Simulation summary

According to scalar-relativistic ωB97M-V, an isolated neutral Ag–Hf atom pair (lowest electronic state found, spin-unrestricted) (remark: unlike r2SCAN's) has a net unpaired electron count at an internuclear distance of 0.7 Å of 3, a net unpaired electron count at an internuclear distance of 1.8 Å of 1, a net unpaired electron count at an internuclear distance of 2 Å of 1 and a net unpaired electron count at an internuclear distance of 2.2 Å of 1.

According to scalar-relativistic r2SCAN, an isolated neutral P–Ni atom pair (lowest electronic state found, spin-unrestricted) has a net unpaired electron count at an internuclear distance of 1.2 Å of 3, a net unpaired electron count at an internuclear distance of 1.3 Å of 3, a net unpaired electron count at an internuclear distance of 1.4 Å of 1, a net unpaired electron count at an internuclear distance of 1.5 Å of 1, a net unpaired electron count at an internuclear distance of 1.6 Å of 1 and a net unpaired electron count at an internuclear distance of 1.8 Å of 1.

At the scalar-relativistic Hartree-Fock level, an isolated neutral Mg–V atom pair (lowest electronic state found, spin-unrestricted) (remark: unlike r2SCAN's) shows a net unpaired electron count at an internuclear distance of 0.5 Å of 3, a net unpaired electron count at an internuclear distance of 0.6 Å of 3, a net unpaired electron count at an internuclear distance of 0.7 Å of 3 and a net unpaired electron count at an internuclear distance of 0.9 Å of 5.

At the scalar-relativistic r2SCAN level, an isolated neutral P–Tl atom pair (lowest electronic state found, spin-unrestricted) (remark: spin-contaminated, so the true ground state's may differ) shows a net unpaired electron count at an internuclear distance of 0.6 Å of 0.00 and a net unpaired electron count at an internuclear distance of 0.7 Å of 0.00.

At the scalar-relativistic r2SCAN level, a homonuclear pair of neutral germanium atoms in isolation (lowest electronic state found, spin-unrestricted) shows a net unpaired electron count at an internuclear distance of 2 Å of 2.

According to scalar-relativistic PBE0, an isolated neutral Ga–W atom pair (lowest electronic state found, spin-unrestricted) (remark: unlike r2SCAN's) has a net unpaired electron count at an internuclear distance of 1.1 Å of 1.

At the scalar-relativistic r2SCAN level, an isolated neutral Cl–W atom pair (lowest electronic state found, spin-unrestricted) shows a net unpaired electron count at an internuclear distance of 0.3 Å of 3, a net unpaired electron count at an internuclear distance of 0.35 Å of 3, a net unpaired electron count at an internuclear distance of 0.4 Å of 1, a net unpaired electron count at an internuclear distance of 0.45 Å of 1, a net unpaired electron count at an internuclear distance of 0.5 Å of 1 and a net unpaired electron count at an internuclear distance of 0.6 Å of 3.

According to scalar-relativistic MP2, an isolated neutral In–W atom pair (lowest electronic state found, spin-unrestricted) (remark: less sure, as one determinant describes the pair poorly; unlike r2SCAN's) has a net unpaired electron count at an internuclear distance of 1.8 Å of 1.

According to scalar-relativistic r2SCAN, an isolated pair of neutral Se and Tl atoms (lowest electronic state found, spin-unrestricted) has a net unpaired electron count at an internuclear distance of 1.5 Å of 1, a net unpaired electron count at an internuclear distance of 1.6 Å of 1, a net unpaired electron count at an internuclear distance of 1.8 Å of 1, a net unpaired electron count at an internuclear distance of 2 Å of 1 and a net unpaired electron count at an internuclear distance of 2.2 Å of 1.

According to scalar-relativistic MP2, an isolated neutral N–Mg atom pair (lowest electronic state found, spin-unrestricted) (remark: unlike r2SCAN's) has a net unpaired electron count at an internuclear distance of 1.8 Å of 3.

According to scalar-relativistic LDA, an isolated pair of neutral Cr and Ir atoms (lowest electronic state found, spin-unrestricted) (remark: unlike r2SCAN's) has a net unpaired electron count at an internuclear distance of 0.5 Å of 1.

At the scalar-relativistic CCSD(T) level, an isolated neutral Rb–Nb atom pair (lowest electronic state found, spin-unrestricted) (remark: less sure, as one determinant describes the pair poorly; unlike r2SCAN's) shows a net unpaired electron count at an internuclear distance of 2.2 Å of 4, a net unpaired electron count at an internuclear distance of 2.4 Å of 4, a net unpaired electron count at an internuclear distance of 2.6 Å of 4 and a net unpaired electron count at an internuclear distance of 2.8 Å of 4.

At the scalar-relativistic r2SCAN level, an isolated neutral K–Cr atom pair (lowest electronic state found, spin-unrestricted) (remark: spin-contaminated, so the true ground state's may differ) shows a net unpaired electron count at an internuclear distance of 2.8 Å of 5.

At the scalar-relativistic r2SCAN level, an isolated pair of neutral Ru and Xe atoms (lowest electronic state found, spin-unrestricted) shows a net unpaired electron count at an internuclear distance of 0.35 Å of 2, a net unpaired electron count at an internuclear distance of 0.4 Å of 2, a net unpaired electron count at an internuclear distance of 0.45 Å of 2, a net unpaired electron count at an internuclear distance of 0.6 Å of 0.00, a net unpaired electron count at an internuclear distance of 0.8 Å of 0.00 and a net unpaired electron count at an internuclear distance of 0.9 Å of 0.00.

At the scalar-relativistic r2SCAN level, an isolated neutral As–Se atom pair (lowest electronic state found, spin-unrestricted) shows a net unpaired electron count at an internuclear distance of 1.2 Å of 1, a net unpaired electron count at an internuclear distance of 1.3 Å of 1, a net unpaired electron count at an internuclear distance of 1.4 Å of 1, a net unpaired electron count at an internuclear distance of 1.5 Å of 1, a net unpaired electron count at an internuclear distance of 1.6 Å of 1 and a net unpaired electron count at an internuclear distance of 1.8 Å of 1.

According to scalar-relativistic MP2, an isolated pair of neutral Ni and Tc atoms (lowest electronic state found, spin-unrestricted) (remark: less sure, as one determinant describes the pair poorly; unlike r2SCAN's) has a net unpaired electron count at an internuclear distance of 0.9 Å of 1, a net unpaired electron count at an internuclear distance of 1 Å of 1, a net unpaired electron count at an internuclear distance of 1.3 Å of 1, a net unpaired electron count at an internuclear distance of 1.4 Å of 1, a net unpaired electron count at an internuclear distance of 1.6 Å of 3 and a net unpaired electron count at an internuclear distance of 1.8 Å of 3.

According to scalar-relativistic r2SCAN, an isolated neutral Al–Cd atom pair (lowest electronic state found, spin-unrestricted) has a net unpaired electron count at an internuclear distance of 1.1 Å of 3, a net unpaired electron count at an internuclear distance of 1.2 Å of 3, a net unpaired electron count at an internuclear distance of 1.3 Å of 3, a net unpaired electron count at an internuclear distance of 1.4 Å of 3, a net unpaired electron count at an internuclear distance of 1.5 Å of 3 and a net unpaired electron count at an internuclear distance of 1.6 Å of 1.

According to scalar-relativistic ωB97M-V, an isolated neutral P–Bi atom pair (lowest electronic state found, spin-unrestricted) (remark: unlike r2SCAN's) has a net unpaired electron count at an internuclear distance of 0.6 Å of 0.00.

At the scalar-relativistic r2SCAN level, an isolated neutral Nb–Rh atom pair (lowest electronic state found, spin-unrestricted) shows a net unpaired electron count at an internuclear distance of 0.3 Å of 2, a net unpaired electron count at an internuclear distance of 0.35 Å of 2, a net unpaired electron count at an internuclear distance of 0.4 Å of 2, a net unpaired electron count at an internuclear distance of 0.5 Å of 4, a net unpaired electron count at an internuclear distance of 0.6 Å of 4 and a net unpaired electron count at an internuclear distance of 0.8 Å of 2.

According to scalar-relativistic r2SCAN, an isolated neutral O–Bi atom pair (lowest electronic state found, spin-unrestricted) has a net unpaired electron count at an internuclear distance of 0.2 Å of 3, a net unpaired electron count at an internuclear distance of 0.25 Å of 3, a net unpaired electron count at an internuclear distance of 0.3 Å of 3, a net unpaired electron count at an internuclear distance of 0.35 Å of 3, a net unpaired electron count at an internuclear distance of 0.4 Å of 3 and a net unpaired electron count at an internuclear distance of 0.45 Å of 3.

According to scalar-relativistic r2SCAN, an isolated neutral F–Cl atom pair (lowest electronic state found, spin-unrestricted) has a net unpaired electron count at an internuclear distance of 1 Å of 0.00, a net unpaired electron count at an internuclear distance of 1.1 Å of 0.00, a net unpaired electron count at an internuclear distance of 1.2 Å of 0.00, a net unpaired electron count at an internuclear distance of 1.3 Å of 0.00, a net unpaired electron count at an internuclear distance of 1.4 Å of 0.00 and a net unpaired electron count at an internuclear distance of 1.5 Å of 0.00.

According to scalar-relativistic r2SCAN, an isolated neutral Rb–Ru atom pair (lowest electronic state found, spin-unrestricted) has a net unpaired electron count at an internuclear distance of 0.8 Å of 1, a net unpaired electron count at an internuclear distance of 0.9 Å of 1, a net unpaired electron count at an internuclear distance of 1 Å of 1, a net unpaired electron count at an internuclear distance of 1.1 Å of 1, a net unpaired electron count at an internuclear distance of 1.2 Å of 1 and a net unpaired electron count at an internuclear distance of 1.3 Å of 1.

At the scalar-relativistic PBE0 level, a homonuclear pair of neutral lanthanum atoms in isolation (lowest electronic state found, spin-unrestricted) (remark: unlike r2SCAN's) shows a net unpaired electron count at an internuclear distance of 0.4 Å of 2, a net unpaired electron count at an internuclear distance of 2 Å of 0.00 and a net unpaired electron count at an internuclear distance of 2.6 Å of 0.00.

According to scalar-relativistic r2SCAN, an isolated neutral Ca–La atom pair (lowest electronic state found, spin-unrestricted) has a net unpaired electron count at an internuclear distance of 0.25 Å of 1, a net unpaired electron count at an internuclear distance of 0.3 Å of 1, a net unpaired electron count at an internuclear distance of 0.35 Å of 3, a net unpaired electron count at an internuclear distance of 0.5 Å of 3, a net unpaired electron count at an internuclear distance of 0.6 Å of 3 and a net unpaired electron count at an internuclear distance of 0.7 Å of 1.

According to scalar-relativistic MP2, an isolated neutral Cr–Ba atom pair (lowest electronic state found, spin-unrestricted) (remark: unlike r2SCAN's) has a net unpaired electron count at an internuclear distance of 1.3 Å of 2, a net unpaired electron count at an internuclear distance of 2 Å of 0.00, a net unpaired electron count at an internuclear distance of 2.4 Å of 6 and a net unpaired electron count at an internuclear distance of 2.6 Å of 6.

At the scalar-relativistic CCSD(T) level, an isolated neutral Fe–Ta atom pair (lowest electronic state found, spin-unrestricted) (remark: unlike r2SCAN's) shows a net unpaired electron count at an internuclear distance of 0.4 Å of 3.

According to scalar-relativistic r2SCAN, an isolated neutral Ag–Lu atom pair (lowest electronic state found, spin-unrestricted) has a net unpaired electron count at an internuclear distance of 1 Å of 2, a net unpaired electron count at an internuclear distance of 1.1 Å of 2, a net unpaired electron count at an internuclear distance of 1.2 Å of 2, a net unpaired electron count at an internuclear distance of 1.3 Å of 2, a net unpaired electron count at an internuclear distance of 1.4 Å of 2 and a net unpaired electron count at an internuclear distance of 1.5 Å of 2.

According to scalar-relativistic r2SCAN, an isolated neutral Ga–Sn atom pair (lowest electronic state found, spin-unrestricted) has a net unpaired electron count at an internuclear distance of 0.8 Å of 1, a net unpaired electron count at an internuclear distance of 0.9 Å of 1, a net unpaired electron count at an internuclear distance of 1 Å of 1, a net unpaired electron count at an internuclear distance of 1.1 Å of 1, a net unpaired electron count at an internuclear distance of 1.2 Å of 1 and a net unpaired electron count at an internuclear distance of 1.3 Å of 1.

According to scalar-relativistic Hartree-Fock, an isolated pair of neutral C and Ti atoms (lowest electronic state found, spin-unrestricted) (remark: unlike r2SCAN's) has a net unpaired electron count at an internuclear distance of 0.125 Å of 2, a net unpaired electron count at an internuclear distance of 0.15 Å of 2, a net unpaired electron count at an internuclear distance of 0.2 Å of 2, a net unpaired electron count at an internuclear distance of 0.25 Å of 2, a net unpaired electron count at an internuclear distance of 0.3 Å of 2 and a net unpaired electron count at an internuclear distance of 0.35 Å of 2.

According to scalar-relativistic r2SCAN, an isolated neutral Si–Cr atom pair (lowest electronic state found, spin-unrestricted) (remark: spin-contaminated, so the true ground state's may differ) has a net unpaired electron count at an internuclear distance of 0.7 Å of 0.00, a net unpaired electron count at an internuclear distance of 0.8 Å of 0.00, a net unpaired electron count at an internuclear distance of 1.6 Å of 4, a net unpaired electron count at an internuclear distance of 1.8 Å of 4 and a net unpaired electron count at an internuclear distance of 2 Å of 4.

According to scalar-relativistic r2SCAN, an isolated neutral Ca–Cd atom pair (lowest electronic state found, spin-unrestricted) has a net unpaired electron count at an internuclear distance of 3.25 Å of 0.00.

At the scalar-relativistic MP2 level, an isolated pair of neutral Co and Tc atoms (lowest electronic state found, spin-unrestricted) (remark: unlike r2SCAN's) shows a net unpaired electron count at an internuclear distance of 0.35 Å of 0.00, a net unpaired electron count at an internuclear distance of 0.6 Å of 2 and a net unpaired electron count at an internuclear distance of 1.6 Å of 0.00.